[HSE06] half-Heusler ZrCoSb: computed band-gap energy = 1.57 eV
[r2SCAN+U] Ni4Ta2O9 (P-3c1): total magnetic moment per atom = 0.00 μB per atom
[r2SCAN] Y2Ge (yttrium germanide) (P-62m), (10-10)-oriented surface: adsorption energy of intact H2 (r²SCAN) = -0.20 eV
[r2SCAN] Ba4ZrN4 (barium zirconium nitride) (P-1), neutral N-site vacancy (VN), N-rich chemical potentials: formation enthalpy = 2.48 eV
[r2SCAN+U+rVV10] Ni3O4 (nickel oxide) (Cmmm): volumetric mass density = 5.81 g/cm^3, formation energy with respect to competing phases = 18 meV per atom
[r2SCAN] Mn2Ga2Ge (manganese gallium germanide) (C2/m): volumetric mass density = 6.79 g/cm^3, formation energy with respect to competing phases = 96 meV per atom, cohesive energy = 3.29 eV atom⁻¹, density of states at the Fermi energy = 0.34 per eV per atom
[r2SCAN+rVV10] KBaTa2O6 (Fm-3m), (311) surface: specific surface energy = 1.66 J/m2
[r2SCAN] AgAu5Si (silver gold silicide) (P4/mmm), (001)-oriented surface: workfunction = 5.12 eV